Calculated properties

Compound, Space group, Theory, Interband imaginary permittivity ε″ at 0.5 eV, Interband imaginary permittivity ε″ at 0.75 eV, Interband imaginary permittivity ε″ at 1 eV, Interband imaginary permittivity ε″ at 1.25 eV, Interband imaginary permittivity ε″ at 1.5 eV, Interband imaginary permittivity ε″ at 2 eV
Ru2VGa, Fm-3m, DFT-r2SCAN, 0.11, 0.44, 5.4, 13, 28, 53